{"compound": "Cu2HgSiSTe3", "space_group": "Cm", "method": "SevenNet-0 (machine-learned potential)", "bulk modulus [GPa]": 41}
{"compound": "trigonal ordered NbS0.5Se1.5", "space_group": "P3m1, #156", "method": "r2SCAN+D3(BJ)", "bulk modulus [GPa]": 49}
{"compound": "hexagonal NbB2 (niobium diboride)", "space_group": "P6_3/mmc, #194", "method": "HSE06 hybrid DFT", "bulk modulus [GPa]": 287}
{"compound": "tetragonal Ba6Bi3N2 (barium bismuth nitride)", "space_group": "I4/mmm, #139", "method": "r2SCAN meta-GGA", "bulk modulus [GPa]": 30}
{"compound": "Y3As2", "space_group": "R-3m", "method": "MACE-MPA-0 (machine-learned potential)", "bulk modulus [GPa]": 58}
{"compound": "orthorhombic Ni-Co-Pd-Pt compound Ni5CoPd3Pt", "space_group": "Pmm2, #25", "method": "EAM (force field)", "bulk modulus [GPa]": 171}
{"compound": "orthorhombic ordered Mg0.25Zn0.75S0.5Se0.5", "space_group": "Pmm2, #25", "method": "HSE06 hybrid DFT", "bulk modulus [GPa]": 64}
{"compound": "orthorhombic Sr2BiI (strontium bismuth iodide)", "space_group": "Imma, #74", "method": "DFT (PBEsol)", "bulk modulus [GPa]": 26}
{"compound": "rhombohedral InTlCl6 (indium thallium chloride)", "space_group": "R-3, #148", "method": "DFT-LDA", "bulk modulus [GPa]": 45}
{"compound": "ZnPbTe2", "space_group": "P4/mmm", "method": "SG4", "bulk modulus [GPa]": 51}
{"compound": "CaAl2P2", "space_group": "P63/mmc", "method": "DFT (PBEsol)", "bulk modulus [GPa]": 71}
{"compound": "tetragonal Co4Y2Si3P", "space_group": "P4mm, #99", "method": "PET-OMat-S (machine-learned potential)", "bulk modulus [GPa]": 146}
{"compound": "tetragonal In-Pt-Au compound InPtAu6", "space_group": "I4/mmm, #139", "method": "MACE-MPA-0 (machine-learned potential)", "bulk modulus [GPa]": 133}
{"compound": "monoclinic In2SSe2", "space_group": "Cc, #9", "method": "DFT (PBEsol)", "bulk modulus [GPa]": 24}
{"compound": "monoclinic ordered KTe0.75Se0.25", "space_group": "Pm, #6", "method": "DFT (PBEsol)", "bulk modulus [GPa]": 17}
{"compound": "monoclinic Co-Pt-Ni compound Co2Pt3Ni2", "space_group": "Cm, #8", "method": "MACE-MPA-0 (machine-learned potential)", "bulk modulus [GPa]": 228}